Q: What does r2SCAN+rVV10 give for a surface Mo atom (bonded to 10 Mo, and to N of the adsorbate; 0.1 Å above the adsorbate-free surface's top heavy atom; one of 2 alike) beside the adsorbed product of the step SiMe3(NMe2) → SiMe3* + NMe2* on bare Mo(110) (coverage 0.89 per nm²) (remark: the product may have lower forms)?
A: The shortest Mo-Mo bond distance is 2.65 angstrom, the longest Mo-Mo bond distance is 3.22 angstrom and the r(Mo_surf–N_ads) is 2.21 angstrom.